Computed values

a 3-atom Mg cluster on bare TiN(100), lowest flat-lying form by r2SCAN+rVV10 -> d$_{min}$(Mg-Mg) in the cluster 2.95 Å, minimum distance to surface N atoms 2.13 Å, cluster net spin magnetic moment from Hirshfeld analysis 0.2 μ_B, cluster–support adhesion energy, E$_{adh}$ (gas-phase cluster fixed in the adsorbed geometry as reference, positive for binding) 3.76 eV
6-atom Mg cluster on bare C54-TiSi$_2$(001), lowest heaped or upright form by r2SCAN+rVV10 (remark: the thin slab distorts; the surface is metastable, as it has a lower form) -> d$_{min}$(Mg-Mg) in the cluster 2.90 Å, minimum distance to surface Si atoms 2.59 Å, cluster net spin magnetic moment from Hirshfeld analysis 0.4 μ_B, cluster–support adhesion energy, E$_{adh}$ (gas-phase cluster fixed in the adsorbed geometry as reference, positive for binding) 7.39 eV
5-atom magnesium cluster supported on clean CoSi$_2$(111) with Si-Co-Si trilayer termination, lowest flat-lying form by r2SCAN+rVV10 -> d$_{min}$(Mg-Mg) in the cluster 2.83 Å, minimum distance to surface Co atoms 2.53 Å, total Bader charge of the cluster 6.19 e, cluster net spin magnetic moment from Hirshfeld analysis 0.1 μ_B, cluster–support adhesion energy, E$_{adh}$ (gas-phase cluster fixed in the adsorbed geometry as reference, positive for binding) 11.44 eV